* layered hexagonal GaN alloyed with Zn and W (37.5% and 12.5% of the cation sublattice, respectively), flat layers imposed, σ = 0, single SQS configuration, Ga24Zn18W6N48: DFT-PBEsol (remark: the same calculation in HSE06 missed its lab check; an electronic state is unsure; a structure has almost no gap, so the k-mesh may be too coarse) theoretical band-gap energy (counting any defect levels) 0.0 eV
* GaInO4Zn in P2/m, Rh replacing Ga, Ga and Zn ordered in rows, charge 0, spin 1, about Cs symmetry, nucleus: O with 2 Zn at 1.96 to 1.97 Å, 1 Rh at 2.02 Å and 1 Ga at 2.08 Å, 2.02 Å from the atom with the most spin: DD-PBE0 on HSE06 geometries ¹⁷O isotropic hyperfine coupling constant -29.6 MHz, uniaxial hyperfine constant b of the oxygen-17 nucleus (A∥ = a + 2b) 7.79 MHz, e²qQ/h for ¹⁷O -2.90 MHz, site spin magnetisation (Voronoi-cell integration) 0.187 electrons
* the aqueous oxidation of the Ge-Ge bond of Ge(OGeH3)2(GeH3)-GeH3 (a cluster model of germanium under its native oxide) by H2O2, 3 further explicit waters, etchant at 1 mol/L, multistep oxidation: PBE0-D3(BJ)/SMD//B3LYP-D4 (remark: this method missed its lab check) free energy of the pre-reaction complex with respect to the isolated reactants at 25 °C 15.1 kJ mol⁻¹, Gibbs free energy of the intermediate (adduct) relative to the separated reactants at 25 °C 82.0 kJ mol⁻¹, ΔG‡ of TS2 measured from the separated reactants at 25 °C (Ge–O formation with Ge–Ge and O–O scission) 119.9 kJ mol⁻¹, relative Gibbs energy of the post-reaction complex (25 °C, separated reactants as zero) -352.7 kJ mol⁻¹
* substrate-free HfO2 film 6 cation layers thick, cut parallel to the (100) plane of the antipolar Pbca crystal, hkl in the 10.0 × 5.2 × 5.0 Å cell setting, NH-for-O substitution at 1 per 26 Å² on each face: r2SCAN+rVV10 (remark: not checked against measurements; the bare film is only metastable; sensitive to the arrangement of H) IE shift vs. bare film (from bulk E_v, avg. of both faces) -0.86 eV
* α-cristobalite SiO2(101) with a single-silanol density of 4.9 nm⁻², band of the C-C stretch of CH2 bonded to two C (mixed with the rock of CH2 bonded to two C; the 2nd highest in wavenumber of 4 such; one mode per cell) at the reacting site after the step O-H* + Ir(EtCp)(cod) → O-Ir(cod)* + EtCpH (cod = 1,5-cyclooctadiene), 1.6 nm² per periodic cell: DFT-PBEsol (remark: not checked against measurements; another conformer than in r2SCAN+rVV10; the product may have lower forms; rough, from few k-points) infrared band strength per cell, summed over the two in-plane axes 7.0 km/mol
* Ge solute at the Σ3 (112)[1-10] STGB in fcc Ir, Γ = 1/0.72 atoms/nm²: DFT-r2SCAN (remark: not checked against measurements) surface segregation energy from a substitutional site in bulk Ir, solute left at its as-cleaved site (negative if bound) -2.25 eV
* clean InAs(110) surface, etch step CHF3(g) → CHF2 (on 1 As) + F (on 1 In) (CHF3 breaking its C-F bond), A_cell = 1.57 nm²: HSE06-D3(BJ)//r2SCAN+rVV10 (remark: not checked against measurements) activation energy from the adsorbed state 1.53 eV, relative TS energy (separated reactants = 0) 1.24 eV, reverse barrier 1.59 eV, overall activation energy (maximum energy increase from any state to any subsequent state) 1.53 eV
* clean α-Al2O3(0001) surface, ordered monolayer of the carboxylic acid C7HF5O2 (R-COOH → RCOO* + H*, R = pentafluorophenyl, H* on a surface anion): rev-vdW-DF2 (remark: not checked against measurements; a small difference, which magnifies errors; at one density or more, a surface atom has sunk, which raises the work function, and another form may be as low) reaction energy ΔE_r per molecule inserted into the monolayer (from 2.04 to 2.56 molecules/nm², negative if downhill) -1.6 eV